Simulation summary

crystal & space group & case & method & remark & magnetic moment [μB/atom] \\
\hline
monoclinic B$_8$Fe$_7$Mn & Cm, #8 & - & r²SCAN & - & 0.88 \\
(10$\bar{1}$0) hexagonal Hg$_2$U surface & P6/mmm, #191 & 17.6 Å thick layer & PBEsol & - & 1.13 \\
Ti3Co4Al & Fmmm & - & PBEsol & - & 0.31 \\
infinite-layer CaFeO$_2$ & P4/mmm, #123 & - & rSCAN & - & 1.00 \\
(001) monoclinic americium(II) iodide surface & P2$_1$/c, #14 & 15.2 Å thick layer & HSE06 & - & 2.33 \\
Gadox (GOS) & - & (10$\bar{1}$1)-oriented surface, 8.9 Å thick layer & r²SCAN & - & 2.80 \\
orthorhombic MgO$_3$V & Cmcm, #63 & - & LDA+U & - & 0.20 \\
Rb2NiCl5 & I4mm & - & WC & - & 0.12 \\
(110) cubic CoGaMnNb surface & F$\bar{4}$3m, #216 & 6.2 Å thick layer & PBEsol & - & 0.55 \\
(110) tetragonal Al$_4$MnPd$_3$ surface & P4/mmm, #123 & 4.2 Å thick layer & HSE06 & - & 0.48 \\
cubic Be$_6$Mn$_8$O$_{24}$SSeSi$_6$ & P23, #195 & - & TASK & not the ground state & 0.87 \\
BaCoF6 & R-3m & (11-20) surface, 10.9 Å film & r²SCAN & - & 0.62 \\
CoV & P63/mmc & (10-10) surface, 4.1 Å film & r²SCAN & doubtful & 0.91 \\
(100) orthorhombic CuFePd$_3$ surface & Cmcm, #63 & 7.8 Å thick layer & HSE06 & doubtful: the cells may be in different spin or electronic states, so their differences needn't come from the stated change & 0.83 \\
NaCl-type gadolinium phosphide & - & - & LDA & - & 3.50 \\
monoclinic CuNi$_2$ & C2/c, #15 & - & PBEsol & - & 0.30 \\
monoclinic Br$_6$ReTl$_2$ & C2/m, #12 & - & SCAN & not the ground state & 0.33 \\
FeCo3Ge & Cmcm & (001) surface, 7.9 Å film & r²SCAN & - & 1.60 \\
(010) orthorhombic GaO$_3$V surface & Cmcm, #63 & 18.1 Å thick layer & r²SCAN & not the ground state & 0.40 \\
(11$\bar{2}$0) rhombohedral NdRbS$_2$ surface & R$\bar{3}$m, #166 & 4.1 Å thick layer & HSE06 & - & 0.75 \\
(110) tetragonal Mn$_3$TaV$_2$ surface & P4/mmm, #123 & 8.2 Å thick layer & r²SCAN & doubtful & 0.40 \\
NdTlSe2 & R-3m & - & HSE06 & not the ground state & 0.75 \\
monoclinic Ag$_6$Mn$_2$Pd$_3$ & C2/m, #12 & - & HSE06 & - & 0.86 \\
monoclinic Co$_2$Fe$_3$Ni$_7$ & C2, #5 & - & r²SCAN & - & 1.44 \\
(0001) rhombohedral Cu$_3$Ni$_2$Pt surface & R$\bar{3}$m, #166 & 12.5 Å thick layer & r²SCAN & - & 0.25 \\
(0001) hexagonal Mn$_3$Sn surface & P6$_3$/mmc, #194 & 6.4 Å thick layer & r²SCAN & - & 2.43 \\
Hf$_2$Mg$_3$N$_6$Ti & - & slab cut parallel to the (100) plane, around 13 Å in thickness, indices relative to the ordered structure's axes, outermost Mg exchanged for Mn & PBEsol & - & 0.31 \\
rhombohedral CaCuO$_6$RuSr & R3, #146 & - & PBEsol+SOC & - & 0.10 \\
(100) tetragonal Ni$_2$SnU$_2$ surface & P4/mbm, #127 & 6.7 Å thick layer & PBEsol & - & 0.40 \\
Cs2AgFeCl6 & Fm-3m & - & HSE06 & not the ground state & 0.50 \\
Mn4FePtNi4 & P4/m & (110) surface, 4.7 Å film & PBEsol & - & 2.22 \\
TbHO2 & P21/m & - & HSE06 & - & 1.50 \\